Simulation summary

Within rev-vdW-DF2, an ordered monolayer of the alcohol C18H38O (R-OH → RO* + H*, R = octadecyl, H* on a surface anion) on pristine anatase TiO₂(101) (surface density 5.17 molecules per nm², 2 in each cell) (remark: protons moved, so the layer isn't quite the equation's product) is found to have a number of gauche bonds in the tails of 0 per cell, a mean number of bonds to the surface of 1 per molecule and a mean bond length from the molecule's O to the surface's Ti of 2.07 Å.
Within rev-vdW-DF2, an ordered monolayer of the sulfonic acid C18H38O3S (R-SO3H → RSO3* + ½ H2, R = octadecyl) on clean Mo(110) single-crystal surface (surface density 4.77 molecules per nm², 1 in each cell) is found to have a number of gauche bonds in the tails of 0 per cell, a mean number of bonds to the surface of 3 per molecule and a mean bond length from the molecule's O to the surface's Mo of 2.24 Å.
Within rev-vdW-DF2, an ordered monolayer of the thiol C8H18S (R-SH → RS* + H*, R = octyl, H* on a surface anion) on clean α-Al₂O₃(0001) surface (surface density 5.11 molecules per nm², 1 in each cell) is found to have a number of gauche bonds in the tails of 0 per cell, a mean number of bonds to the surface of 1 per molecule and a bond length from the molecule's S to the surface's Al of 2.21 Å.
Within rev-vdW-DF2, an ordered monolayer of the alcohol C18H38O (R-OH → RO* + ½ H2, R = octadecyl) on clean Cu(111) single-crystal surface (surface density 4.55 molecules per nm², 1 in each cell) is found to have a number of gauche bonds in the tails of 0 per cell, a mean number of bonds to the surface of 3 per molecule and a mean bond length from the molecule's O to the surface's Cu of 2.04 Å.
An ordered monolayer of the alkyne C6H10 (R-C≡CH → RCC* + ½ H2, R = butyl) on pristine TiN(100) (surface density 3.74 molecules per nm², 1 in each cell) was studied in rev-vdW-DF2, where its number of gauche bonds in the tails equals 1 per cell, its mean number of bonds to the surface equals 1 per molecule and its bond length from the molecule's C to the surface's Ti equals 2.09 Å.
An ordered monolayer of the thiol C18H38S (R-SH → RS* + H*, R = octadecyl, H* on a surface anion) on bare AlN(10-10) (3.24 molecules per nm², 1 per cell) was studied in rev-vdW-DF2, where its number of gauche bonds in the tails equals 0 per cell, its mean number of bonds to the surface equals 2 per molecule and its mean bond length from the molecule's S to the surface's Al equals 2.46 Å.
Within rev-vdW-DF2, an ordered monolayer of the carboxylic acid C11H5F17O2 (R-COOH → RCOO* + ½ H2, R = 1H,1H,2H,2H-perfluorodecyl) on clean Ru(0001) single-crystal surface (surface density 3.17 molecules per nm², 2 in each cell) is found to have a number of gauche bonds in the tails of 1 per cell, a mean number of bonds to the surface of 2 per molecule and a mean bond length from the molecule's O to the surface's Ru of 2.09 Å.
An ordered monolayer of the carboxylic acid C11H5F17O2 (R-COOH → RCOO* + H*, R = 1H,1H,2H,2H-perfluorodecyl, H* on a surface anion) on pristine Cu₂O(111) (surface density 2.15 molecules per nm², 2 in each cell) was studied in rev-vdW-DF2 (remark: a non-stoichiometric surface may be more stable; protons moved, so the layer isn't quite the equation's product; includes a rearrangement of the surface), where its number of gauche bonds in the tails equals 0 per cell, its mean number of bonds to the surface equals 1 per molecule and its mean bond length from the molecule's O to the surface's Cu equals 1.87 Å.